| crystal | symmetry | system | theory | four-phonon scattering rate of heat-carrying phonons normalized to their total rate at 300 K (Boltzmann equation, r2SCAN functional) [%] | thermal-conductivity-weighted median phonon mean free path at 300 K from r2SCAN BTE calculations [nm] |
|---|---|---|---|---|---|
| monoclinic CsBi5Te8 | C2/m, No. 12 | temperature: 300 | r²SCAN+rVV10 | 13 | 10.7 |
| behierite (tantalum orthoborate) | - | temperature: 300 | r2SCAN | 3 | 186.9 |